{"formula": "hydroxylated wurtzite ZnO(0001), with 5.6 bridging OH per nm²", "case": "surface Zn atom (bonded to 4 O; 1.3 Å below the adsorbate-free surface's top heavy atom; one of 2 alike) beside the adsorbed product of the step O-H* + AlCl3 → O-AlCl2* + HCl, coverage 0.92 per nm²", "xc": "HSE06 ΔSCF on r2SCAN+rVV10 geometries", "remark": "its lab check passed, but had no case like this; the slab has an unscreened polarization field; the slab's own field lowers the top's lines by roughly 0.2 eV against the substrate's; the product may have lower forms", "core-level Zn 2p3/2 binding-energy shift (relative to the substrate's own line) [eV]": 0.49}
{"formula": "bare amorphous InGaZnO4", "case": "surface Zn atom (bonded to 3 O, and to Cl of the adsorbate; 1.7 Å below the adsorbate-free surface's top heavy atom) beside intact adsorbed Si2Cl6, coverage 0.86 per nm²", "xc": "HSE06 ΔSCF on r2SCAN+rVV10 geometries", "remark": "its lab check passed, but had no case like this; one small patch, and a learned potential made the glass; at best metastable, as a reacted form is lower", "core-level Zn 2p3/2 binding-energy shift (relative to the substrate's own line) [eV]": 0.48}